Computed values

## zinc selenide, Ta_Zn defect
DD-RSH-CAM results
remark: spin-orbit coupling matters here, and is left out; less sure for a partly filled d or f shell
E(+3/+2) - E_VBM: 0.58 eV
E_CBM - E(+3/+2): 2.50 eV
E(+2/+1) - E_VBM: 1.08 eV
E_CBM - E(+2/+1): 2.00 eV
E(+1/0) - E_VBM: 2.76 eV
E_CBM - E(+1/0): 0.32 eV

## freestanding (011)-oriented ZrO2 thin film 8 cation layers thick, cut from the ferroelectric orthorhombic Pca2_1 phase, polar axis [001], substitutions of 2 F for one O, 1 per side per 38 Å², surfaces named by the polarization before relaxation
one-shot HSE06 on r2SCAN+rVV10 orbitals and geometries results
remark: not checked against measurements; the film left that phase as it relaxed, and what it became depends on the search; rough, as the bare film leaves this phase
substitution energy per O replaced with 2 F, relative to the clean slab, with HF as reactant and H2O as by-product (negative if exothermic): -2.035 eV

## single Ir adatom on substrate-free graphene with a Stone-Wales defect
r2SCAN+rVV10 results
remark: this method missed its lab check; the atom heals the defect; the highest hop lies on one face, not in the crossing
energy of the transition state for crossing the sheet, with the free atom as zero: -0.45 eV
saddle-point energy for Ir permeation through the sheet, relative to bulk Ir: 7.14 eV
transition-state energy of through-layer migration, adatom on the pristine layer as reference: 0.74 eV

## wurtzite AlN with Si replacing Al at the 180° domain wall on (21-30), inversion domain boundary (IDB*) stepping via migration of its kinks, kink spacing 2½ cells, -2% biaxial strain normal to the polar axis, q = +1, 81 Å² of wall per defect
r2SCAN+rVV10 results
shortest Si bond length at the most stable site at the domain wall: 1.74 Å
QB(Si), lowest-energy site at the wall: 3.18 e
shortest Si bond length in the preferred domain: 1.75 Å
net Bader charge of Si in the lower-energy domain: 3.17 e

## clean AlN(10-10), reaction GaH(g) → GaH* (adsorption of a growth species), 1.23 nm² cell
ωB97M-V//r2SCAN+rVV10 results
remark: not checked against measurements
adsorption energy Ead (more negative means stronger binding): -2.28 eV

## hydrogenated amorphous silicon carbonitride (SiCN:H) with 39% H (modelled as Si36N22C28H54), reaction Si-C + H2S → Si-SH + H-C of one molecule with one Si-C bond, at one 1.9 Å bond picked as typical, with the attacked Si bonded to 1 N and 3 C, and the leaving C to 1 H and 3 Si at angles of 104°, 110° and 121° to the bond
PBE0-D3(BJ) on r2SCAN+rVV10 geometries results
remark: the same calculation in r2SCAN+rVV10 missed its lab check on reaction energies; the glass is a bond-switching model
energy change on reaction, starting from the free gas and the gas-free glass (negative when favoured): 1.85 eV

## dissociation of adsorbed Si2H6 into 2 adsorbed SiH3 on Mo(110) at a F precoverage of 7.1 nm⁻², lateral cell area: 1.12 nm²
rev-vdW-DF2 results
remark: this method missed its lab check on clean surfaces' barriers; the layer rearranges into a higher form than its reference, and a lower one may exist; an adsorbed state may be short-lived; further bonds break past the saddle
activation energy of the reverse reaction from the separately adsorbed products: 1.08 eV

## the gas-phase dissociation SeHPh → SePh + H
PBE0-D3(BJ)//ωB97X-D3(BJ) results
remark: not checked against measurements
ΔE_diss(0 K): 2.95 eV

## am-Ga2O3, Ga atom (with a share of the trapped electrons; neighbours O at 1.87, 2.00, 2.02 and 2.16 Å; nearest metal Ga at 2.40 Å; 3.44 Å from the defect) at interstitial H (charge -1; as a hydroxyl; nearest metals Ga at 2.5 Å, Ga at 2.5 Å, Ga at 2.6 Å, Ga at 2.7 Å and Ga at 2.7 Å)
r2SCAN meta-GGA results
remark: such values missed their lab check; a learned potential made the glass; metals trap two of the electrons, and in HSE06 such forms are almost never as stable as charge +1; includes a lasting rearrangement of the glass
quadrupole interaction constant C_Q of the ⁷¹Ga nucleus: -41.1 MHz
asymmetry parameter η of the electric field gradient tensor: 0.31

## amorphous In-Ga-Zn-O (In:Ga:Zn = 2:3:1), Ga atom (neighbours O at 1.82, 1.84, 1.88 and 1.88 Å; nearest metal Zn at 3.01 Å; 2.92 Å from the defect) at interstitial H (charge 0; as H on metal; nearest metals Zn at 1.8 Å, Ga at 2.6 Å, Ga at 2.7 Å, Ga at 2.9 Å and Zn at 3.1 Å)
LAK on r2SCAN geometries results
remark: a learned potential made the glass; this form is never the stable one in HSE06
s-projected atomic spin population (PAW sphere): -0.002 electrons
p spin population ρp inside the atom's PAW sphere: -0.003 electrons
d-projected spin population within the atomic PAW sphere: 0.000 electrons

## reaction ReBr2(g) + e⁻ → ReBr(g) + Br⁻(g)
B2GP-PLYP-D3(BJ)//ωB97X-D3(BJ) results
remark: not checked against measurements; a ground state's spin is unsure
minimum energy thermochemically required for the reaction at 0 K: 0.93 eV

## reaction AlH(N(CH3)2)2* → AlH(N(CH3)2)* + N(CH3)2* on Al-terminated RuAl(100)
rev-vdW-DF2 results
remark: this method missed its lab check
forward barrier Ea,fwd, referenced to the adsorbed reactant: 1.32 eV
apparent activation barrier, referenced to the gas-phase reactant: -2.00 eV

## thermal ALD of Ru on Ru(0001) using sequential pulses of Ru(C6H6)(chd), HI and H2, doses: 10 Pa for 2 s then 100 Pa for 10 s then 100 Pa for 10 s, with 5 s purges, chd: 1,3-cyclohexadiene
a mean-field microkinetic model on rev-vdW-DF2 (worse than guessing on published processes) results
remark: this model missed its lab check; the model has no sink for the precursor's carbon, so any that stays limits growth; by-products leave only because the model's crowding weakens their binding; self-limited growth, with solid C favoured; growth that counts as self-limited may still rise with the dose
net per-cycle Ru growth at 400 °C: 0.17 atoms/nm²

## O interstitial at the coincidence-site-lattice interface between Al3Sc(111) and Ta-terminated TaN(0001) with the WC structure, area per solute 0.87 nm², supercell with 1:4 surface cells, rotation angle 0°, in-plane strains in TaN of -1.6% and -1.6%
RPBE results
remark: not checked against measurements; an idealized interface, with no sites tried inside the TaN
segregation energy of the most favorable segregation site, with respect to an interstitial site in bulk Al3Sc (negative for binding): -0.10 eV

## organosilicate glass (SiCOH) with one methyl group to three Si (modelled as Si30C10O55H30), one H2 molecule, at one cell's bottleneck, in a ring of 13 Si and 13 O atoms, centred 1.55 Å from the nearest atom of the undisturbed glass, closest contact H to H 2.10 Å
r2SCAN+rVV10 results
remark: not checked against measurements; the glass is a bond-switching model
activation energy of permeability (peak of the lowest-barrier path across the glass, gas-phase reference): 0.23 eV
activation energy for diffusion, from the most stable site to the top of the easiest path through the glass: 0.34 eV
zero-point vibrational energy correction to the permeation barrier height: 0.08 eV

## Ru/o-Hf0.5Zr0.5O2/Ru stack in short circuit ((111)-oriented Pca2_1 film, (0001)-oriented metal), 6 cation planes thick, ordered alloy, hcp Ru strained to fit the film, abrupt single-domain model, polarization counted from cubic fluorite, with 1 O removed for each outermost cation at its top interface, polarized away from the top interface, at the interface that the polarization points away from
r2SCAN+rVV10 results
remark: not checked against measurements
number of contacts per unit area between film Zr and electrode Ru atoms: 19.9 per nm²
shortest distance from a film zirconium atom to an electrode ruthenium atom: 2.63 Å
average Zr–Ru contact length (Zr in the film, Ru in the electrode): 3.16 Å

## neutral N atom interacting with a neutral O atom in vacuum, lowest electronic state found, unrestricted calculation
scalar-relativistic LDA results
remark: unlike r2SCAN's
Nα − Nβ at R = 0.15 Å: 1

## structurally rearranged OH-functionalized amorphous InGaZnO4 surface following OH-to-Br ligand exchange at 6.9 nm⁻², reaction OH(surface) + HBr(g) → Br(surface) + H2O(g), A = 1.16 nm² per surface cell
(RPA+rSE)@PBEsol//r2SCAN+rVV10 results
remark: not checked against measurements; a rebuilt layer, which a real surface needn't reach; one patch of a glass that a learned potential made
mean energy change of the reaction on going from zero to this coverage: -0.44 eV

## gas-phase ion-pair formation e⁻ + SnMe(NMe2)3 → Sn(NMe2)3⁺ + CH3⁻ + e⁻
r2SCAN-D4//ωB97X-D3(BJ) results
remark: not checked against measurements
minimum energy thermochemically required for the reaction at 0 K: 8.83 eV

## rupture of the silicon–silicon bond in a Si(SiH3)2(OH)-SiH3 cluster representing silicon by HO2⁻ in aqueous medium without loss of the oxygen–oxygen bond, 1 M etchant, 3 more waters treated explicitly, associative channel
ωB97M-V/C-PCM//B3LYP-D4 results
remark: this method missed its lab check
complexation free energy at 25 °C (reactant complex minus separated reactants): -19.4 kJ mol⁻¹
first transition-state free energy referenced to the reactants at infinite separation (silicon–oxygen bond formation, 25 °C): 12.0 kJ mol⁻¹
free energy of intermediate 1 (adduct) at 25 °C with respect to the separated reactants: -9.6 kJ mol⁻¹
Gibbs energy change from the separated reactants to transition state 2 (Si–Si bond scission) at 25 °C: 19.8 kJ mol⁻¹
G_rel of intermediate 2 after bond scission and attachment of a new group to the center (25 °C, reference: separated reactants): 4.9 kJ mol⁻¹
Gibbs energy ΔG of transition state 3 (hydrogen transfer step) with respect to infinitely separated reactants at 25 °C: 9.1 kJ mol⁻¹

## TiSi2 (Cmcm), slip by [001] on (010), between atomic planes 1.58 Å apart, axes a < c < b
r2SCAN meta-GGA results
magnitude of the slip displacement vector: 3.566 Å

## a-SiO2 with an areal fluorine density of 4.1×10¹⁴ cm⁻², ligand transfer F* + AlCl(CH3)2 → CH3* + AlFCl(CH3), which hands CH3 to a top Si atom (originally bonded to 3 O and 1 F), A = 1.45 nm² per surface cell
r2SCAN+rVV10 results
remark: one patch of a glass that a learned potential made
bond length of the newly formed C–Si bond in the product state: 1.83 Å

## cubic Ru3ScC (Pm-3m), r²SCAN geometry
LAK results
ballistic-limit conductance per cross-sectional area, current crossing the (001) plane: 0.565 ×10¹⁵ S/m²
ballistic-limit conductance per cross-sectional area, current crossing the (110) plane: 0.512 ×10¹⁵ S/m²
ballistic-limit conductance per cross-sectional area, current crossing the (111) plane: 0.514 ×10¹⁵ S/m²

## Ni at the Σ5 (310)[001] symmetric tilt grain boundary in fcc Rh, substitutional (Rh replaced), solute loading 1.09 atoms per nm²
r2SCAN + Landauer transport results
remark: this method missed its lab check on pure metals' clean boundaries; what a magnetic solute adds depends strongly on the functional; the functionals differ on the solute's moment; may not be converged
spin-up specific resistance: 1.05 fΩ m²
specific resistance for spin-down electrons: 1.04 fΩ m²

## the aqueous cleavage of the Si-O bond of Si(OH)3-OGa(OH)2(H2O) (a cluster model of a silicate of Ga) by HF, 3 further explicit waters, etchant at 1 mol/L, associative path
B3LYP-D4/C-PCM results
remark: this method missed its lab check; the metal has fewer neighbors than in many solids, so may react far more easily than its film; the metal may hold too few waters; forms with a further bridge, which can be much lower, were left out
ΔG(lower → upper point) at T = 25 °C using the barrier-determining pair from ωB97M-V: 66.9 kJ mol⁻¹

## gas-phase reaction CH3NCNCH3 → CH3NC + CH3N
ωB97M(2)//PBE0-D3(BJ) results
remark: not checked against measurements
ΔHr(T = 298 K): 324.4 kJ mol⁻¹

## wurtzite CoO(0001) with 5.7 bridging OH per nm² (a model of cobalt's native oxide), MoCl5 adsorbed on a full inhibitor layer of aniline (bound by aniline + OH* → C6H6N* + H2O; 3.6 per nm²), 1.40 nm² cell
transition-state theory on HSE06-D3(BJ)//r2SCAN+rVV10 results
remark: not checked against measurements; it binds more strongly between the inhibitors; the adsorbed precursor is ionized, so this holds only at about one per cell; with estimated vibrations
Arrhenius E_des for intact molecular desorption at 400 °C: 1.79 eV
log10 of the rate coefficient for molecular desorption in s⁻¹ at 250 °C: -1.0
log10 of the rate coefficient for molecular desorption in s⁻¹ at 400 °C: 2.9
log10 of the rate coefficient for molecular desorption in s⁻¹ at 550 °C: 5.3

## reaction iPr-amd* → CH3CH(CH2)NC(CH3)NCH(CH3)CH3* + H* on Co/Si-terminated CoSi(100), iPr-amd: N,N'-diisopropylacetamidinate
harmonic transition-state theory on RPBE//rev-vdW-DF2 results
200 °C forward rate constant, log10(k/s⁻¹): 5.1
300 °C forward rate constant, log10(k/s⁻¹): 6.3
400 °C forward rate constant, log10(k/s⁻¹): 7.1
log10 kb (s⁻¹ per site, unit coverages) at 300 °C: 8.1

## amorphous In-Ga-Zn-O (In:Ga:Zn = 4:2:3), hydroxyl's O at interstitial H (charge +1)
r2SCAN with half a core hole results
remark: such values missed their lab check; a learned potential made the glass; some sites aren't minima in HSE06; some sites include a lasting rearrangement of the glass
centre of gravity of the oxygen K-edge absorption spectrum over 528–548 eV, with 1 eV broadening and calibration to the measured peak of ZnO, averaged across 16 sites: 540.01 eV
min E_centroid across 16 sites for O K-edge XAS (528–548 eV, 1 eV broadening, calibrated on the measured ZnO peak): 539.59 eV
max E_centroid across 16 sites for O K-edge XAS (528–548 eV, 1 eV broadening, calibrated on the measured ZnO peak): 540.37 eV
O K-edge NEXAFS centroid variability between sites (1 SD, n = 16): 0.21 eV
centroid of the O K-edge X-ray absorption spectrum from 528 to 548 eV, broadened by 1 eV, aligned to the experimental peak of ZnO and averaged over the 3 O sites coordinated by 2 In and 1 Zn: 540.15 eV
centroid of the O K-edge X-ray absorption spectrum from 528 to 548 eV, broadened by 1 eV, aligned to the experimental peak of ZnO and averaged over the 6 O sites coordinated by 1 In and 2 Zn: 539.95 eV

## one NH3 molecule on free-standing graphene with a six-atom hole (one ring) whose 6 rim atoms are replaced by N
RPBE-D3(0) on r2SCAN+rVV10 geometries results
remark: r2SCAN+rVV10 missed its lab check on the few such cases measured; one such state, which may not be the lowest
energy relative to the free gas (dissociated and chemisorbed): 0.321 eV

## the gas-phase ligand exchange CuCl + BH3 → CuH + BH2Cl
collision-limit rate theory on CCSD(T)//ωB97X-D3(BJ) results
remark: not checked against measurements; no saddle was found, and the real rate may be far lower
upper limit to log₁₀ k at 100 °C (high-pressure limit, k in cm³ molecule⁻¹ s⁻¹): -12.1
upper limit to log₁₀ k at 200 °C (high-pressure limit, k in cm³ molecule⁻¹ s⁻¹): -11.4
upper limit to log₁₀ k at 300 °C (high-pressure limit, k in cm³ molecule⁻¹ s⁻¹): -11.0
upper limit to log₁₀ k at 400 °C (high-pressure limit, k in cm³ molecule⁻¹ s⁻¹): -10.7

## amorphous Al2O3 with 7.2×10¹⁴ OH/cm², reaction C2H5O* + H2O → EtOH + OH* at a full inhibitor layer of ethanol (bound by EtOH + OH* → C2H5O* + H2O; 5.4 per nm²), 1.11 nm² supercell, gas pressure 10 Pa
transition-state theory on r2SCAN+rVV10 results
remark: this method missed its lab check on layers' densities and losses; one patch of a glass that a learned potential made; the loss may only thin the layer; the reference surface relaxed to a lower form; the slab has a lower form
common logarithm of the net per-site reaction rate in s⁻¹ at 150 °C, competition from other reactions ignored: 1.3
common logarithm of the net per-site reaction rate in s⁻¹ at 250 °C, competition from other reactions ignored: 1.2
common logarithm of the net per-site reaction rate in s⁻¹ at 350 °C, competition from other reactions ignored: 1.1
common logarithm of the net per-site reaction rate in s⁻¹ at 450 °C, competition from other reactions ignored: 1.1